(10$\bar{1}$0) face of beta-Si$_3$N$_4$ bearing 4.5 NH$_2$ and 4.5 NH species per square nanometre, C atom (in C5H7O2, which has no bond to the surface; bonded to O and 2 C; one of 2 alike) of reacted acetylacetone (enol) (split into C5H7O2 (with no bond to the surface) and H (on N)), 0.76 nm⁻² coverage by PBEsol ΔSCF on r2SCAN+rVV10 geometries (remark: its lab check passed, but had no case like this; other products may be lower) => C 1s BE (vs. E$_{vac}$ of the adsorbate-free surface, one-point calibration to experiment) 290.77 eV
silanol-terminated SiO$_2$ (α-cristobalite, (101) face) with 4.9 single ≡Si–OH sites per nm², C atom (bonded to 3 H and C; one of 3 alike) of intact adsorbed Al(OEt)3, 0.61 nm⁻² coverage by r2SCAN ΔSCF on r2SCAN+rVV10 geometries (remark: its lab check passed, but had no case like this) => C 1s BE (vs. E$_{vac}$ of the adsorbate-free surface, one-point calibration to experiment) 290.08 eV
bare Si0.5Ge0.5(100), with buckled dimers (p(2×2)), C atom (in C2H5Zn; bonded to 3 H and C) of reacted ZnEt2 (split into C2H5Zn (on Ge) and C2H5 (on Si)), coverage 0.82 per nm² by r2SCAN ΔSCF on r2SCAN+rVV10 geometries (remark: its lab check passed, but had no case like this; one random arrangement of the alloy; other products may be lower) => C 1s BE (vs. E$_{vac}$ of the adsorbate-free surface, one-point calibration to experiment) 289.44 eV
bare GaN(10-10), C atom (in CH3; bonded to 3 H, and to Ga of the surface) of reacted AlMe2(OiPr) (split into C4H10AlO (on Ga and N) and CH3 (on Ga)), coverage 1.01 per nm² by r2SCAN ΔSCF on r2SCAN+rVV10 geometries (remark: its lab check passed, but had no case like this; other products may be lower) => C 1s BE (vs. E$_{vac}$ of the adsorbate-free surface, one-point calibration to experiment) 288.28 eV
Ir(111)-(2×2) with 0.25 ML of O in fcc sites, C atom (in C7H9; bonded to H and 2 C, and to Ir of the surface; one of 2 alike) of the adsorbed product of the step Ru(EtCp)2 → Ru(EtCp)* + EtCp*, 0.98 nm⁻² coverage by PBEsol ΔSCF on r2SCAN+rVV10 geometries (remark: its lab check passed, but had no case like this; the product may have lower forms) => C 1s BE (vs. E$_F$, one-point calibration to experiment) 283.82 eV
bare monoclinic HfO2(001), C atom (bonded to 3 H and C; one of 2 alike) of intact adsorbed Ru(EtCp)2, coverage 0.95 per nm² by HSE06 ΔSCF on r2SCAN+rVV10 geometries (remark: its lab check passed, but had no case like this; the surface is metastable, as it has a lower form; partly dissociated, with a bond stretched by over 18%; a bond of the surface opens) => C 1s BE (vs. E$_{vac}$ of the adsorbate-free surface, one-point calibration to experiment) 290.26 eV
($\bar{1}$11)-oriented monoclinic ZrO$_2$ after surface hydroxylation (4.5 × 10¹⁴ OH/cm² in bridging sites), C atom (bonded to 2 H, C and S) of intact adsorbed HexSH, 0.75 nm⁻² coverage by HSE06 ΔSCF on r2SCAN+rVV10 geometries (remark: its lab check passed, but had no case like this; at best metastable, as a reacted form is lower) => C 1s BE (vs. E$_{vac}$ of the adsorbate-free surface, one-point calibration to experiment) 290.36 eV
clean W(110) surface, C atom (bonded to H, O and C, and to 2 W of the surface) of intact adsorbed benzaldehyde, 0.88 nm⁻² coverage by r2SCAN ΔSCF on r2SCAN+rVV10 geometries (remark: its lab check passed, but had no case like this) => C 1s BE (vs. E$_F$, one-point calibration to experiment) 285.83 eV
amorphous Al$_2$O$_3$ with a surface OH density of 7.2 nm⁻², C atom (bonded to 3 H and C; 2.6 Å above the adsorbate-free surface's top heavy atom) of intact adsorbed Zr(NEtMe)4, 0.45 nm⁻² coverage by HSE06 ΔSCF on r2SCAN+rVV10 geometries (remark: its lab check passed, but had no case like this; one small patch, and a learned potential made the glass; the surface is metastable, as it has a lower form; at best metastable, as a reacted form is lower; a bond of the surface opens) => C 1s BE (vs. E$_{vac}$ of the adsorbate-free surface, one-point calibration to experiment) 289.73 eV
clean Cu(100) surface, C atom (bonded to 3 H and Si; one of 3 alike) of intact adsorbed SiMe3Cl, 0.99 nm⁻² coverage by PBEsol ΔSCF on r2SCAN+rVV10 geometries (remark: its lab check passed, but had no case like this; the hole is probably overscreened in this small cell) => C 1s BE (vs. E$_F$, one-point calibration to experiment) 284.49 eV
Si(100)-(2×1), with one OH and one H on each dimer, and every OH on the same side of the row, C atom (in a molecule with no bond to the surface; bonded to 2 H, N and C) of intact adsorbed BuNH2, coverage 0.85 per nm² by r2SCAN ΔSCF on r2SCAN+rVV10 geometries (remark: the surface is metastable, as it has a lower form) => C 1s BE (vs. E$_{vac}$ of the adsorbate-free surface, one-point calibration to experiment) 290.43 eV
AlN(0001) with OH (θ = 3/4) and H$_2$O (θ = 1/4) coadsorbed on separate top-layer Al atoms, C atom (bonded to 3 H and N; one of 8 alike) of intact adsorbed Hf(NMe2)4, 1.00 nm⁻² coverage by HSE06 ΔSCF on r2SCAN+rVV10 geometries (remark: its lab check passed, but had no case like this; the slab has an unscreened polarization field; the surface is metastable, as it has a lower form; the slab's own field lowers the top's lines by roughly 0.55 eV against the substrate's; at best metastable, as a reacted form is lower) => C 1s BE (vs. E$_{vac}$ of the adsorbate-free surface, one-point calibration to experiment) 290.31 eV